Computed values

Within MACE-MPA-0 (machine-learned potential), In4PN2Sb (space group I-4, no. 82) is found to have an energy of formation of 0.08 eV/atom.
As measured, AgF2 (Pbca) has a formation enthalpy of -360 kJ/mol (298 K). argentic fluoride (space group Immm, no. 71) was studied in r2SCAN+D3(BJ), where its energy of formation equals -1.24 eV/atom.
When AgInSe2 (I-42d) is measured, the formation enthalpy is -241.8 kJ/mol. Within HSE06, AgInSe2 (space group R3m) (remark: doubtful: it includes the strain energy of another functional's geometry) is found to have an energy of formation of -0.46 eV/atom.
Within SCAN+rVV10, NiAl2 (space group Fm-3m, no. 225) is found to have an energy of formation of -0.51 eV/atom.
Sc4CuAuZnAl (space group R3m) (1 + 1 superlattice) was studied in MACE-MPA-0 (machine-learned potential), where its energy of formation equals -0.46 eV/atom.
Within HSE06, TiGaRuIr (space group P3m1, no. 156) (superlattice period 3 + 3) (remark: doubtful: it includes the strain energy of another functional's geometry) is found to have an energy of formation of -0.93 eV/atom.
Within HSE06, cesium bromodichloride (space group R-3m, no. 166) is found to have an energy of formation of -1.14 eV/atom.
Within SevenNet-0 (machine-learned potential), ScCuSi (space group P6_3/mmc, no. 194) is found to have an energy of formation of -0.66 eV/atom.
Within HSE06, ordered Zr0.5Ti0.5PtSi2 (space group C2/m, no. 12) (superlattice period 2 + 2) is found to have an energy of formation of -0.83 eV/atom.
Within HSE06, ordered YAgSi0.5Ge0.5 (space group P-6m2, no. 187) (superlattice period 1 + 1) is found to have an energy of formation of -0.63 eV/atom.
Within GGA-PBEsol, SrGa3Al (space group I4mm) is found to have an energy of formation of -0.38 eV/atom.
VWO4 (space group P2_1/m, no. 11) (superlattice period 4 + 4) was studied in HSE06 (remark: doubtful: it includes the strain energy of another functional's geometry), where its energy of formation equals -2.13 eV/atom.